Simulation summary

Calculations on AgCu [Cmmm] with LDA (remark: doubtful: it includes the strain energy of another functional's geometry) yield a formation enthalpy of 0.11 eV atom⁻¹.
Calculations on SnGe4Se4Te [R3m] with PET-MAD-S 1.6 (machine-learned potential) yield a polycrystalline shear modulus in the Voigt-Reuss-Hill approximation of 20.51 GPa, a Hill Young's modulus EH of 49.70 GPa, a second-order elastic constant C11 of 76.60 GPa, a second-order elastic constant C12 of 19.57 GPa, a second-order elastic constant C13 of 21.41 GPa and a second-order elastic constant C33 of 24.18 GPa.
With HSE06, we obtain for a thin film exposing the (11-20) face of AuBa3 (about 14 Å thick, with palladium in place of the outermost gold) a computed bandgap of 0.00 eV.
With LDA, we obtain for MgAg5Bi2Se8 [P-42m] (middle pair) (remark: doubtful: it includes the strain energy of another functional's geometry) a pair interaction energy (negative = attractive) of 0.046 eV.
With M05, we obtain for monoclinic tungstic oxide [P2_1/c, No. 14] a computed largest gap near EF of 4.267 eV and a computed energy of the lowest unoccupied state relative to the highest occupied state of 4.267 eV. Measurements on it find a band gap of 2.8 eV (n-type).
Calculations on a neutral N vacancy in Al2InN4Y [I-4, No. 82] (40 atoms per supercell) with r²SCAN yield a total spin magnetic moment of the cell of 1 μB and a largest local magnetic moment (spin contribution) of 0.056 μB.
Calculations on a neutral Mo vacancy in C4HfMoTa2 [I-4m2, No. 119] (relative to the pure elements, supercell of 32 atoms) with PET-OMat-S (machine-learned potential) yield an energy of formation of 2.62 eV.
With HSE06, we obtain for the (100) surface of BeZnS2 [Pna21] (15.5 Å film) a computed minimum vertical band gap of 4.325 eV.
Calculations on the Al4As2GaSb3 (100) surface [I-4m2, No. 119] (d_slab = 8.4 Å) with HISS yield a computed bandgap of 1.53 eV.
With LDA, we obtain for C2CrSc2 [C2/m, No. 12] (remark: doubtful: it includes the strain energy of another functional's geometry) a formation enthalpy of -0.45 eV atom⁻¹.
Calculations on CuO8P2Sr2 [C2/m, No. 12] with PBEsol (remark: not the ground state) yield a volume of 14.1 Å³/atom.
Calculations on Ta substituting for U in Ba2UMnO6 [Fm-3m] (1 in 4) with HSE06 (remark: doubtful: it includes the strain energy of another functional's geometry) yield a substitution energy of 2.02 eV.
Calculations on the Se5TeY5 (010) surface [C2/m, No. 12] (d_slab = 8.6 Å) with PBEsol yield a near-Fermi-level density of states (DOS, window half-width ≈ 0.2 eV) of 0.364 states/eV per atom.
With r²SCAN, we obtain for Ga3HfZn3 [R-3m, No. 166] a B0 of 88 GPa.
Calculations on a neutral Ta vacancy in N5TaW4 [P-6m2, No. 187] (40 atoms per supercell) with v2-sregTM yield a near-Fermi-level density of states (DOS, window half-width ≈ 0.4 eV) of 0.422 states/eV per atom.
Calculations on neutral antisite Ti on the Nb sublattice (4-fold site) in Nb2O8TiZn [P2, No. 3] (24 atoms per supercell) with AM05 (remark: doubtful: the cell's symmetry or starting geometry may have kept it from a lower structure) yield a largest local magnetic moment (spin contribution) of 0.174 μB.